With HSE06, we obtain for an unsaturated bond on a Ga atom bonded to three N atoms, close to the interface of SiO<sub>2</sub> on the polar faces of Al<sub>0.25</sub>Ga<sub>0.75</sub>N (0.6 Å into the Al0.25Ga0.75N from interface 1, the metal face, (0001), of Al0.25Ga0.75N against SiO2, total charge 0, reaction: among the atoms of Ga• + H2S, a step that breaks Ga-O and S-H and forms Al-S, Ga-O and O-H) (remark: one path at one site in one model; not checked against measurements) a reaction energy of -0.20 eV.

With r²SCAN, we obtain for a regular Hf-O bond near the o-Hf<sub>0.5</sub>Zr<sub>0.5</sub>O<sub>2</sub>(100)/a-Al<sub>2</sub>O<sub>3</sub> interface (0.0 Å into the amorphous Al2O3 from interface 1, total charge 0, reaction: among the atoms of Hf-O + H2O, a step that breaks Al-O, Al-O, Al-O and O-H and forms Zr-O, Hf-O, Al-O, Al-O, Al-O and O-H) (remark: one path at one site in one model; not checked against measurements) a reaction energy of 0.08 eV.

With HSE06, we obtain for near-interface O vacancy in HfSiO<sub>4</sub>/Si(001) (2.7 Å into the amorphous HfSiO4 from interface 1, the upper (001) face of Si against HfSiO4, total charge 0, reaction: the O vacancy + H2 → 2 H on its cations) (remark: one path at one site in one model; an end point may not be fully relaxed; the path dips below its end; the end differs between HSE06 and r2SCAN; not checked against measurements) a reaction energy of -0.77 eV.

Calculations on a near-interface Ge dangling bond with two Si and one Ge back-bonds at SiO<sub>2</sub> on strain-relaxed Si<sub>0.5</sub>Ge<sub>0.5</sub>(001) (0.9 Å into the Si0.5Ge0.5 from interface 1, total charge 0, reaction: Ge• + HCl → Ge-Cl + H) with HISS (remark: one path at one site in one model; the released atom ends up bonded, not free; an end point may not be fully relaxed; the path dips below its start; the path dips below its end; the products have a lower arrangement; not checked against measurements) yield a reaction energy of -0.33 eV.

Calculations on a near-interface Si dangling bond with two C and one N back-bonds at nitrided SiO<sub>2</sub> on 4H-SiC(11-20) (0.6 Å into the 4H-SiC from interface 1, total charge 0, reaction: Si• + H2O → Si-OH + H) with RPBE (remark: one path at one site in one model; the bonds that change differ from those named; the reactants have a lower arrangement; not checked against measurements) yield a reaction energy of 0.20 eV.

Calculations on an As dangling bond (back-bonds to one As, one Ga and one In) near Al<sub>2</sub>O<sub>3</sub> on In<sub>0.5</sub>Ga<sub>0.5</sub>As(001) with an As-terminated surface (1.4 Å into the In0.5Ga0.5As from interface 2, the lower As-terminated (001) face of In0.5Ga0.5As against Al2O3, total charge 0, reaction: As-F + H2O → As-OH + HF) with r²SCAN (remark: one path at one site in one model; the end was held apart, and is no minimum; the path dips below its end; the end differs between HSE06 and r2SCAN; not checked against measurements) yield a reaction energy of 1.12 eV.

Calculations on a threefold-coordinated Si atom with one dangling bond and three Si neighbours, near the interface between HfO<sub>2</sub> and Si(001) (0.7 Å into the Si from interface 2, the lower (001) face of Si against HfO2, total charge 0, reaction: Si-H + NH3 → Si-NH2 + H2) with r²SCAN+rVV10 (remark: one path at one site in one model; an end point may not be fully relaxed; the products have a lower arrangement; not checked against measurements) yield a reaction energy of 0.02 eV.

Calculations on a regular Al–O bond near the a-Al<sub>2</sub>O<sub>3</sub>/SnO(001) interface (0.4 Å into the amorphous Al2O3 from interface 1, total charge 0, reaction: Al-O + H2 → Al-H + H-O) with RPBE (remark: one path at one site in one model; an end point may not be fully relaxed; may include a change elsewhere in the stack; the products have a lower arrangement; not checked against measurements) yield a reaction energy of 0.16 eV.

Calculations on ordinary Si–O bond in the vicinity of the interface of amorphous La<sub>2</sub>O<sub>3</sub> on amorphous SiO<sub>2</sub> (2.7 Å into the amorphous SiO2 from interface 1, total charge 0, reaction: among the atoms of Si-O + HF, a step that breaks La-F, La-O, La-O, La-O, La-F, O-Si and O-H and forms La-O, La-O, La-O, La-O, La-H, O-H and Si-F) with HISS (remark: one path at one site in one model; may include a change elsewhere in the stack; not checked against measurements) yield a reaction energy of 0.51 eV.

Calculations on a threefold-coordinated Ge atom with one dangling bond and three Ge neighbours, near the interface between HfO<sub>2</sub> and Ge(001) (0.7 Å into the Ge from interface 2, the lower (001) face of Ge against HfO2, total charge 0, reaction: Ge-H + HF → Ge-F + H2) with HSE06 (remark: one path at one site in one model; an end point may not be fully relaxed; the path dips below its start; not checked against measurements) yield a reaction energy of 0.36 eV.

Calculations on a Si dangling bond (backed by two O and one Si) near the interface of SiO2 on Si(111) (1.4 Å into the amorphous SiO2 from interface 1, total charge 0, reaction: Si• + HCl → Si-Cl + H) with HSE06 (remark: one path at one site in one model; the released atom ends up bonded, not free; an end point may not be fully relaxed; the path dips below its start; not checked against measurements) yield a reaction energy of -1.24 eV.

Calculations on Si dangling bond with two Si and one O back bonds near the Si(001)/Al<sub>2</sub>O<sub>3</sub> interface (0.6 Å into the Si from interface 2, the lower (001) face of Si against Al2O3, total charge 0, reaction: Si• + HF → Si-F + H) with RPBE (remark: one path at one site in one model; the released atom ends up bonded, not free; an end point may not be fully relaxed; the path dips below its start; not checked against measurements) yield a reaction energy of -0.67 eV.

Calculations on a regular Al-O bond near the interface of amorphous Al<sub>2</sub>O<sub>3</sub> on monolayer MoS<sub>2</sub> (2.1 Å into the amorphous Al2O3 from interface 1, total charge 0, reaction: among the atoms of Al-O + HF, a step that breaks Al-O, Al-O, Al-O and O-H and forms Al-O, Al-O and O-H) with HISS (remark: one path at one site in one model; may include a change elsewhere in the stack; not checked against measurements) yield a reaction energy of -0.36 eV.

Calculations on a threefold-coordinated Ge atom with one dangling bond and three Ge neighbours, near the interface between GeO<sub>2</sub> and Ge(001) (0.9 Å into the Ge from interface 1, total charge 0, reaction: Ge-H + NH3 → Ge-NH2 + H2) with r²SCAN+rVV10 (remark: one path at one site in one model; an end point may not be fully relaxed; not checked against measurements) yield a reaction energy of 0.24 eV.

With r²SCAN, we obtain for near-interface oxygen vacancy in a-Al<sub>2</sub>O<sub>3</sub>/a-SiO<sub>2</sub> (5.2 Å into the amorphous Al2O3 from interface 1, total charge 0, reaction: among the atoms of the O vacancy + H2, a step that breaks Al-O, Al-H, Al-H, Al-O, Al-H and Al-O and forms Al-O, Al-O, Al-O and Al-H) (remark: one path at one site in one model; the products have a lower arrangement; the end differs between HSE06 and r2SCAN; not checked against measurements) a reaction energy of 0.62 eV.

Calculations on a Ge dangling bond (backed by two Si and one Ge) near the interface of SiO2 on relaxed Si0.25Ge0.75(001) (0.9 Å into the Si0.25Ge0.75 from interface 1, total charge 0, reaction: Ge-H + H2O → Ge-OH + H2) with HISS (remark: one path at one site in one model; the reactants have a lower arrangement; the products have a lower arrangement; not checked against measurements) yield a reaction energy of 0.95 eV.